| Crystal | System | Theory | Remark | Activation barrier (from the adsorbed state) [eV] | Transition-state energy (relative to the separated reactants) [eV] | Reverse barrier [eV] | Overall barrier (largest rise from any state to a later one) [eV] |
|---|---|---|---|---|---|---|---|
| low-cristobalite SiO2(101) with 4.9 Si-H per square nanometre | etch step (*O)3SiH + H2O(g) → (*O)2SiH(OH) + *OH (H2O breaking the Si-O back bond), periodic slab with a lateral area of 1.63 nm² | r2SCAN+rVV10 | this method missed its lab check on barriers | 1.47 | 1.18 | 0.73 | 1.47 |